DFT results

Formula	Symmetry	Case	Functional	Remark	Result
α-quartz SiO2	P3221	Al on Si's site next to Ge on Si's site, charge 0, spin 1/2, about C1 symmetry, nucleus: O with 1 Ge at 1.80 Å and 1 Al at 1.84 Å, with the most spin	DD-PBE0 on HSE06 geometries	HSE06, which gave the structure, may spread the hole too far	isotropic ¹⁷O hyperfine coupling a -61.7 MHz; axial ¹⁷O hyperfine coupling b (A∥ = a + 2b) -134 MHz; quadrupole coupling eQVzz/h of ¹⁷O -14.2 MHz; net spin on the atom (in its Voronoi cell) 0.901 electrons
monoclinic HfO2	P2_1/c, monoclinic	complex formed by a N-for-O substitution and an interstitial H atom, charge +1, spin 1/2, on the O site with 3 Hf at a mean 2.08 Å, about C1 symmetry, nucleus: O with 4 Hf at 2.15 to 2.29 Å, 2.57 Å from the atom with the most spin	r2SCAN on HSE06 geometries	this charge is never the stable one; in a test radical the isotropic part was over 25% off the all-electron value	isotropic ¹⁷O hyperfine coupling a -9.74 MHz; axial ¹⁷O hyperfine coupling b (A∥ = a + 2b) -6.87 MHz
α-Al2O3	R-3c, rhombohedral	complex formed by a Ge-for-Al substitution and an interstitial H atom, charge +1, spin 1/2, about C1 symmetry, nucleus: O with 3 Al at 1.87 to 1.94 Å and 1 Ge at 2.14 Å, 2.14 Å from the atom with the most spin	HSE	this charge is never the stable one	isotropic ¹⁷O hyperfine coupling a -76.9 MHz; axial ¹⁷O hyperfine coupling b (A∥ = a + 2b) -13.6 MHz; quadrupole coupling eQVzz/h of ¹⁷O 2.33 MHz; field-gradient asymmetry η 0.46; net spin on the atom (in its Voronoi cell) 0.084 electrons; net s spin on the atom (in its PAW sphere) 0.009 electrons
GaInO4Zn	P2/m, monoclinic	Se-for-O substitution, Ga and Zn ordered in rows, charge +3, spin 1/2, on the O site with 1 Ga and 3 In at a mean 2.15 Å, about C1 symmetry, nucleus: O with 1 Zn at 2.00 Å, 2 In at 2.18 to 2.19 Å and 1 Se at 2.28 Å, 2.28 Å from the atom with the most spin	r2SCAN on HSE06 geometries	this charge is never the stable one; in a test radical the isotropic part was over 25% off the all-electron value	isotropic ¹⁷O hyperfine coupling a -120 MHz; axial ¹⁷O hyperfine coupling b (A∥ = a + 2b) -50.3 MHz
A-type La2O3	-	Al-for-La substitution, charge +1, spin 1/2, about Cs symmetry, nucleus: O with 4 La at 2.38 to 2.44 Å, 2.96 Å from the atom with the most spin, mean of 2 alike	HSE	-	isotropic ¹⁷O hyperfine coupling a -2.12 MHz; axial ¹⁷O hyperfine coupling b (A∥ = a + 2b) -3.34 MHz; quadrupole coupling eQVzz/h of ¹⁷O -0.57 MHz; field-gradient asymmetry η 0.19; net spin on the atom (in its Voronoi cell) 0.017 electrons; net p spin on the atom (in its PAW sphere) 0.017 electrons
ordered Hf0.5Zr0.5O2	Pc, monoclinic	complex formed by an Al-for-Hf substitution and a vacancy on the O sublattice, polar orthorhombic phase, Hf and Zr in alternate (001) planes, charge 0, spin 1/2, on the O site with 2 Hf and 2 Zr at a mean 2.19 Å, about C1 symmetry, nucleus: O with 1 Al at 2.01 Å, 2 Zr at 2.19 to 2.46 Å and 1 Hf at 2.21 Å, 2.21 Å from the atom with the most spin	r2SCAN on HSE06 geometries	in a test radical the isotropic part was over 25% off the all-electron value	isotropic ¹⁷O hyperfine coupling a -9.69 MHz; axial ¹⁷O hyperfine coupling b (A∥ = a + 2b) -2.39 MHz